Computed values

clean RuAl(110) surface, C atom (bonded to H, 2 C and Ru, and to Ru of the surface) of intact adsorbed (2,4-dimethylpentadienyl)(ethylcyclopentadienyl)ruthenium, coverage 1.00 per nm²
functional: RPBE ΔSCF on r2SCAN+rVV10 geometries
remark: its lab check passed, but had no case like this; partly dissociated, with a bond stretched by over 18%
BE(C 1s) relative to the Fermi edge with single-line experimental calibration: 284.86 eV

clean GaAs(110) surface, C atom (in C4H10Ga; bonded to 3 H and C; one of 2 alike) of reacted GaEt3 (split into C4H10Ga (on As) and C2H5 (on Ga)), coverage 0.74 per nm²
functional: HSE06 ΔSCF on r2SCAN+rVV10 geometries
remark: its lab check passed, but had no case like this; other products may be lower
C 1s core ionization energy (relative to the vacuum level of the surface with no adsorbate, calibrated using one experimental peak): 289.46 eV

Si(100)-(2×1), with one NH2 and one H on each dimer, and every NH2 on the same side of the row, C atom (bonded to 3 H and C; one of 3 alike) of intact adsorbed AlEt3, coverage 0.85 per nm²
functional: PBEsol ΔSCF on r2SCAN+rVV10 geometries
remark: its lab check passed, but had no case like this
C 1s core ionization energy (relative to the vacuum level of the surface with no adsorbate, calibrated using one experimental peak): 288.53 eV

pristine Co(0001), C atom (in CH2O; bonded to 2 H and O, and to Co of the surface) of the adsorbed product of the step OMe* → H2C=O* + H* (earlier: OMe is adsorbed alone), coverage 1.19 per nm²
functional: RPBE ΔSCF on r2SCAN+rVV10 geometries
remark: the product may have lower forms
BE(C 1s) relative to the Fermi edge with single-line experimental calibration: 284.59 eV

pristine Ta(110), C atom (in C2H5; bonded to 2 H and C, and to 3 Ta of the surface) of reacted ZnEt2 (split into C2H5Zn (on Ta) and C2H5 (on Ta)), coverage 0.81 per nm²
functional: r2SCAN ΔSCF on r2SCAN+rVV10 geometries
remark: its lab check passed, but had no case like this; other products may be lower
BE(C 1s) relative to the Fermi edge with single-line experimental calibration: 284.54 eV

α-cristobalite SiO2(101) with 4.9 single silanols per nm², C atom (in C7H9MgO3; bonded to O and 3 C) of the adsorbed product of the step O-Mg(EtCp)* + O3 → O-Mg(EtCpO3)* (earlier: Mg(EtCp)2 binds at O-H and loses EtCp as EtCpH), coverage 0.61 per nm²
functional: HSE06 ΔSCF on r2SCAN+rVV10 geometries
remark: its lab check passed, but had no case like this; the product may have lower forms
C 1s core ionization energy (relative to the vacuum level of the surface with no adsorbate, calibrated using one experimental peak): 291.40 eV

hydroxylated α-Al2O3(0001) surface with 15.3 bridging OH groups per nm², C atom (bonded to 2 H, O and C; one of 5 alike) of intact adsorbed Ta(OEt)5, coverage 0.73 per nm²
functional: PBEsol ΔSCF on r2SCAN+rVV10 geometries
remark: its lab check passed, but had no case like this
C 1s core ionization energy (relative to the vacuum level of the surface with no adsorbate, calibrated using one experimental peak): 290.69 eV

hydroxylated m-ZrO2(-111) at a bridging OH coverage of 4.5 nm⁻², C atom (bonded to H, 2 C and Pt; one of 3 alike) of intact adsorbed Pt(MeCp)Me3, coverage 0.75 per nm²
functional: r2SCAN ΔSCF on r2SCAN+rVV10 geometries
remark: its lab check passed, but had no case like this
C 1s core ionization energy (relative to the vacuum level of the surface with no adsorbate, calibrated using one experimental peak): 289.39 eV

hydroxylated hexagonal La2O3(0001), with 10.0 OH per nm², C atom (bonded to O and 2 C) of intact adsorbed acetylacetone (enol), coverage 0.83 per nm²
functional: PBEsol ΔSCF on r2SCAN+rVV10 geometries
remark: its lab check passed, but had no case like this; one of several forms of this termination; the surface is metastable, as it has a lower form; at best metastable, as a reacted form is lower; a bond of the surface opens; a little less sure, as it converged slowly
C 1s core ionization energy (relative to the vacuum level of the surface with no adsorbate, calibrated using one experimental peak): 289.96 eV

pristine Al(111), C atom (bonded to H and 2 C; one of 2 alike) of intact adsorbed CoCp(CO)2, coverage 0.91 per nm²
functional: RPBE ΔSCF on r2SCAN+rVV10 geometries
remark: its lab check passed, but had no case like this; partly dissociated, with a bond stretched by over 18%
BE(C 1s) relative to the Fermi edge with single-line experimental calibration: 283.80 eV

hydroxyl-covered anatase TiO2(001) with a terminal OH density of 4.7 × 10¹⁴ cm⁻², C atom (bonded to 2 H, C and S) of intact adsorbed HexSH, coverage 0.78 per nm²
functional: r2SCAN ΔSCF on r2SCAN+rVV10 geometries
remark: its lab check passed, but had no case like this; the real surface's full reconstruction is left out
C 1s core ionization energy (relative to the vacuum level of the surface with no adsorbate, calibrated using one experimental peak): 290.91 eV

β-Si3N4(0001) carrying 6.0 F nm⁻² and 6.0 NH nm⁻², C atom (bonded to 2 H, C and Al; one of 3 alike) of intact adsorbed AlEt3, coverage 0.67 per nm²
functional: r2SCAN ΔSCF on r2SCAN+rVV10 geometries
remark: its lab check passed, but had no case like this; at best metastable, as a reacted form is lower
C 1s core ionization energy (relative to the vacuum level of the surface with no adsorbate, calibrated using one experimental peak): 288.20 eV

pristine Pt(111), C atom (in C2H5; bonded to 3 H and C; one of 2 alike) of the adsorbed product of the step ZnEt* → Zn* + Et* (earlier: ZnEt2 dissociates at its bond to Et), coverage 0.94 per nm²
functional: RPBE ΔSCF on r2SCAN+rVV10 geometries
remark: its lab check passed, but had no case like this; the program warned about the relaxation's electronic state; the product may have lower forms
BE(C 1s) relative to the Fermi edge with single-line experimental calibration: 283.74 eV

pristine Cu(111), C atom (bonded to N and 3 C; one of 2 alike) of intact adsorbed Mo(NtBu)2(NMe2)2, coverage 0.67 per nm²
functional: r2SCAN ΔSCF on r2SCAN+rVV10 geometries
remark: its lab check passed, but had no case like this
BE(C 1s) relative to the Fermi edge with single-line experimental calibration: 286.24 eV

bare monoclinic HfO2(-111), C atom (bonded to O, and to Hf of the surface) of intact adsorbed CO, coverage 0.76 per nm²
functional: PBEsol ΔSCF on r2SCAN+rVV10 geometries
remark: its lab check passed, but had no case like this; less sure, as electrons probably drifted into a level that the hole pulls down
C 1s core ionization energy (relative to the vacuum level of the surface with no adsorbate, calibrated using one experimental peak): 293.74 eV

clean AlN(10-10) surface, C atom (bonded to 3 H and C; one of 4 alike) of intact adsorbed Hf(NEtMe)4, coverage 0.59 per nm²
functional: r2SCAN ΔSCF on r2SCAN+rVV10 geometries
remark: its lab check passed, but had no case like this; partly dissociated, with a bond stretched by over 18%; at best metastable, as a reacted form is lower
C 1s core ionization energy (relative to the vacuum level of the surface with no adsorbate, calibrated using one experimental peak): 289.88 eV

clean TiN(100) surface, C atom (in C2H5; bonded to 3 H and C) of the adsorbed product of the step GaEt3 → GaEt2* + Et*, coverage 0.86 per nm²
functional: PBEsol ΔSCF on r2SCAN+rVV10 geometries
remark: its lab check passed, but had no case like this; the product may have lower forms
BE(C 1s) relative to the Fermi edge with single-line experimental calibration: 285.01 eV

Y2O3(111) (bixbyite, hydroxylated, bridging OH: 3.1 nm⁻²), C atom (in C2H5S; bonded to 3 H and C) of reacted EtSH (split into C2H5S (on Y) and H (on O)), coverage 0.52 per nm²
functional: PBEsol ΔSCF on r2SCAN+rVV10 geometries
remark: its lab check passed, but had no case like this; other products may be lower
C 1s core ionization energy (relative to the vacuum level of the surface with no adsorbate, calibrated using one experimental peak): 289.11 eV

pristine NiSi(010) in the Pnma setting with b as the smallest lattice parameter, C atom (bonded to 2 H, N and C; one of 4 alike) of intact adsorbed Hf(NEtMe)4, coverage 0.44 per nm²
functional: PBEsol ΔSCF on r2SCAN+rVV10 geometries
remark: its lab check passed, but had no case like this; the thin slab distorts; the surface is metastable, as it has a lower form; the hole is probably overscreened in this small cell; a charge-transfer final state, so the main line may lie higher
BE(C 1s) relative to the Fermi edge with single-line experimental calibration: 286.38 eV

clean Cu2O(111) surface, C atom (bonded to 3 H and C) of intact adsorbed EtSH, coverage 0.81 per nm²
functional: PBEsol ΔSCF on r2SCAN+rVV10 geometries
remark: its lab check passed, but had no case like this; another termination may be more stable; the surface is metastable, as it has a lower form
C 1s core ionization energy (relative to the vacuum level of the surface with no adsorbate, calibrated using one experimental peak): 290.39 eV

(2×2)-O_hcp/Ru(0001) at θ_O = 0.25, C atom (bonded to 3 H and C; one of 2 alike) of intact adsorbed SiH3(NEt2), coverage 0.99 per nm²
functional: RPBE ΔSCF on r2SCAN+rVV10 geometries
remark: its lab check passed, but had no case like this; at best metastable, as a reacted form is lower; the hole is probably overscreened in this small cell
BE(C 1s) relative to the Fermi edge with single-line experimental calibration: 284.50 eV

bare zinc-blende ZnS(110), C atom (bonded to 3 H and C) of intact adsorbed EtOH, coverage 0.82 per nm²
functional: HSE06 ΔSCF on r2SCAN+rVV10 geometries
remark: its lab check passed, but had no case like this
C 1s core ionization energy (relative to the vacuum level of the surface with no adsorbate, calibrated using one experimental peak): 290.65 eV

hydroxylated β-Ga2O3(010) surface with 5.8 terminal and 5.8 bridging OH groups per nm², C atom (in C2H3O2; bonded to 3 H and C) of the adsorbed product of the step OH* + AcOH → OAc* + H2O, coverage 0.73 per nm²
functional: HSE06 ΔSCF on r2SCAN+rVV10 geometries
remark: its lab check passed, but had no case like this; the product may have lower forms
C 1s core ionization energy (relative to the vacuum level of the surface with no adsorbate, calibrated using one experimental peak): 290.77 eV

pristine W(110), C atom (bonded to 3 H and Ga, and to W of the surface; one of 2 alike) of intact adsorbed GaMe3, coverage 0.88 per nm²
functional: PBEsol ΔSCF on r2SCAN+rVV10 geometries
remark: its lab check passed, but had no case like this; at best metastable, as a reacted form is lower
BE(C 1s) relative to the Fermi edge with single-line experimental calibration: 283.50 eV